First-principles data

compound & space group & method & plasma frequency [eV] & rms Fermi velocity [×10⁵ m/s] & resistivity times mean free path [×10⁻¹⁶ Ω m²] & lowest plasma frequency [eV] & highest plasma frequency [eV] & resistivity times mean free path along best axis [×10⁻¹⁶ Ω m²] \\
\hline
monoclinic Au2PtSn4 & C2/m, monoclinic & DFT (r2SCAN) & 6.02 & 8.85 & 12.7 & 5.18 & 6.42 & 11.2 \\